Simulation summary

r²SCAN predicts that monoclinic Rb2TcBr2I4(001) surface (space group C2/m) (12.6 Å film) has a specific surface energy of 0.1 J/m². HSE06 gives trigonal InAl2NAs2(11-20) surface (space group P3m1) (9.6 Å film) an ionization energy of 5.6 eV. sX-LDA gives monoclinic Ga2Al3AsSb4(010) surface (space group Cm) (4.3 Å film) an electron affinity χ of 3.9 eV. PET-OMat-S (machine-learned potential) predicts that neutral gold on the copper site (Au(Cu)) in cubic RhAuCu4 (space group F-43m) (24-atom cell, from the pure elements) has a formation enthalpy of 0.5 eV. r²SCAN gives rhombohedral HgIn4As4Se(11-20) surface (space group R3m) (6.5 Å film) an ionization energy of 5.2 eV. PBEsol gives a thin film exposing the (110) face of LaNi3Zn2 (about 12 Å thick (on the ordered crystal's own axes), with Co for the outermost Ni) a near-Fermi-level density of states (DOS, window half-width ≈ 0.2 eV) of 0.731 states/eV per atom, a degree of spin polarisation around E_F of -17.88 % and a largest local spin magnetic moment μ_spin of 0.931 Bohr magnetons. PET-MAD-S 1.6 (machine-learned potential) gives monoclinic Mg2CdZnS3Te (space group Pm) a Hill shear modulus of 18.93 GPa, a Young's modulus E in the Hill approximation of 50.91 GPa, a highest zone-center phonon frequency of the computed cell of 336.9 cm^-1, an energy of mixing ΔE_mix (reference states: Cd3ZnS3Te and Mg3ZnS3Te, both in space group Pm) of 10.26 meV atom⁻¹, a Poisson's ratio (Hill) of 0.345 and a longitudinal wave speed c_L in a polycrystal of 4.609 km/s. TASK gives a sheet of TcCl3 (space group C2/m) (2 layers) a near-Fermi-level density of states (DOS, window half-width ≈ 0.2 eV) of 0.816 states/eV per atom.